## rutile TiO2 with 2 Ti replaced by Al and 1 oxygen vacancy in a supercell of 12 formula units, one quasi-random cell, stress-free, space group P1, the ideal rutile cell's axes a ≤ b
DFT (LDA) results
remark: the same calculation in PBEsol on the r2SCAN+rVV10 structure missed its lab check
high-frequency dielectric constant along a: 6.46
b-axis optical permittivity: 6.42
clamped-ion dielectric constant in the c direction: 7.31

## rutile TiO2 with 1 Ti replaced by Pb and 1 oxygen vacancy in a supercell of 12 formula units, lowest arrangement found, stress-free, space group Pm, the ideal rutile cell's axes a ≤ b
DFT (LDA) results
remark: the same calculation in PBEsol on the r2SCAN+rVV10 structure missed its lab check; the rutile cell is partly reconstructed; the rutile cell can't hold a distortion that may lower it
high-frequency dielectric constant along a: 6.96
b-axis optical permittivity: 6.96
clamped-ion dielectric constant in the c direction: 8.00

## anatase TiO2:Si (1 Si_Ti per 8 f.u.), (001) film at -2% biaxial strain, space group P-42m, the ideal anatase cell's axes a ≤ b
PBEsol on r2SCAN+rVV10 geometries results
remark: this method missed its lab check; its symmetry isn't settled
high-frequency dielectric constant along a: 6.35
b-axis optical permittivity: 6.35
clamped-ion dielectric constant in the c direction: 5.93

## PbTiO3 with the perovskite structure, stress-free, space group P4mm, pseudocubic axes a ≤ b ≤ c
DFT-PBEsol results
remark: the same calculation in PBEsol on the r2SCAN+rVV10 structure missed its lab check; functionals give different forms of the perovskite cell
high-frequency dielectric constant along a: 7.18
b-axis optical permittivity: 7.18
clamped-ion dielectric constant in the c direction: 6.62

## a (100) superlattice of anatase TiO2 and HfO2, 1 and 1 cation planes in turn, stress-free, space group P21/m, the ideal anatase cell's axes
DFT (LDA) results
remark: the same calculation in PBEsol on the r2SCAN+rVV10 structure missed its lab check
high-frequency dielectric constant along a: 5.27
b-axis optical permittivity: 5.33
clamped-ion dielectric constant in the c direction: 4.94

## LaAlO3 with the perovskite structure, (001) film at -1% biaxial strain, space group I4/mcm, pseudocubic axes a ≤ b
r2SCAN+rVV10 results
remark: not checked against measurements; from finite fields, so perhaps 2-3% low
high-frequency dielectric constant along a: 4.36
b-axis optical permittivity: 4.36
clamped-ion dielectric constant in the c direction: 4.48

## rutile (110) TiO2/SnO2 SL, 2 and 1 cation planes in turn, stress-free, space group P2/m, the ideal rutile cell's axes a ≤ b
DFT-PBEsol results
remark: the same calculation in PBEsol on the r2SCAN+rVV10 structure missed its lab check; the rutile cell can't hold a distortion that may lower it
high-frequency dielectric constant along a: 5.60
b-axis optical permittivity: 5.52
clamped-ion dielectric constant in the c direction: 6.91

## perovskite BaSnO3, (110) film at +2% biaxial strain, space group Cmmm, pseudocubic axes a ≤ b
r2SCAN+rVV10 results
remark: not checked against measurements; from finite fields, so perhaps 2-3% low
high-frequency dielectric constant along a: 3.90
b-axis optical permittivity: 3.93
clamped-ion dielectric constant in the c direction: 4.38